First-principles data

DFT-PBEsol gives C incorporated on the O sublattice (C_{O}) (next to 2 Ag) in orthorhombic barium silver oxide Ba2AgO3 in Immm (1 of 15 replaced) a substitution energy of 6.9 eV.
MS0 gives monoclinic magnesium mercury selenide Mg2HgSe3 in Cc (remark: doubtful: it includes the strain energy of another functional's geometry) a formation enthalpy of -1.0 eV/atom.
optB88-vdW predicts that neutral Si on the Ga site (Si_{Ga}) in tetragonal calcium iridium gallium silicide Ca2Ir2GaSi in P4mm (24 atoms per supercell, pure elements as reference) (remark: doubtful: it includes the strain energy of another functional's geometry) has a defect formation enthalpy ΔH_f of -0.4 eV.
AM05 predicts that the (1 1 0) surface plane of monoclinic barium hafnium oxide Ba2Hf3O8 in C2/m (17.1 Å thick layer) (remark: doubtful: it includes the strain energy of another functional's geometry) has a surface formation energy of 0.9 J/m^2.